Compound & Symmetry & Case & Method & Result \\
\hline
hexagonal YGaO$_3$ & P6$_3$cm, #185 & (21-30) surface & r²SCAN & specific surface energy 1.02 J m⁻² \\
CaYAl$_6$ & P4/mmm, #123 & spin-orbit: if heavy & r²SCAN & minimum over directions of the phonon-limited resistivity ρ at room temperature (r2SCAN, with SOC correction if any) 12.14 micro-ohm cm; ratio of worst-direction to best-direction resistivity in r2SCAN, after any SOC correction 1.00; Ziman resistivity ρ$_e$-ph at T = 77 K (r²SCAN plus SOC correction, if any) 1.43 micro-ohm cm; r2SCAN phonon-limited temperature coefficient of resistivity α at room temperature with any correction for spin-orbit coupling 0.379 % per K; Drude relaxation time at room temperature (r2SCAN, with any spin-orbit correction) 12.6 fs; r2SCAN plasma energy including any spin-orbit correction 5.66 eV \\